Calculated properties

* SnTe3 (tin telluride) (P4/mmm, #123), (110) facet, thickness t = 18.9 Å: WC+SOC workfunction 4.42 eV
* ScFe6Ge4 (scandium iron germanide) (R-3m, #166), (0001) facet, thickness t = 13.1 Å: GGA-PBEsol (remark: not the ground state) workfunction 4.91 eV
* intermetallic CrRh2Co(100) slab (I4/mmm, #139), thickness t = 5.6 Å: GGA-PBEsol (remark: doubtful) workfunction 4.83 eV
* S2Se2VZr (P2/m, #10), two-dimensional (2D) nanosheet, 1 layer thick: r2SCAN+D3(BJ)+SOC workfunction 5.94 eV
* Au4Cu4Ge (I4/mmm), (001) surface, 3.8 Å film: r²SCAN workfunction 4.78 eV
* ZrS2 (zirconium sulfide), As_S center in a sheet, 1 out of 24: GGA-PBEsol (remark: doubtful) workfunction 6.24 eV
* intermetallic CaLa4Au5, film, in (110) orientation,, ~10 Å thick ({110} of the parent cubic lattice), outermost Ca replaced by Y: r²SCAN workfunction 2.83 eV
* intermetallic MgAuIn(110) slab (F-43m, #216), thickness t = 9.1 Å: r²SCAN workfunction 4.13 eV
* MgLaPdSi2 (magnesium lanthanum palladium silicide) (I-4m2, #119), (100) facet, thickness t = 6.3 Å: GGA-PBEsol workfunction 3.92 eV
* Co2Pd2Ni5, (100) film, about 10 Å thick (on the ordered crystal's own axes), with Mn for the outermost Co: WC workfunction 3.62 eV
* intermetallic MgYPdAu(110) slab (F-43m, #216), thickness t = 11.9 Å: r²SCAN workfunction 3.36 eV
* CS5Y5(100) slab (C2/m, #12), thickness t = 11.5 Å: r2SCAN+rVV10 workfunction 3.29 eV
* intermetallic PdNiSn, film, in (010) orientation,, ≈9-Å-thick layer, indices in the ordered crystal's lattice basis: GGA-PBEsol workfunction 4.63 eV
* intermetallic PtAu(100) slab (Cmmm, #65), thickness t = 5.6 Å: vdW-DF3-opt1 workfunction 5.36 eV
* L12-ordered CoPt3(111) slab, thickness t = 4.4 Å: optB86b-vdW workfunction 5.69 eV
* Ga2STe, Zn_Ga center (next to 1 Ga and 3 Te) in a sheet, 1 out of 18: WC (remark: doubtful) workfunction 4.88 eV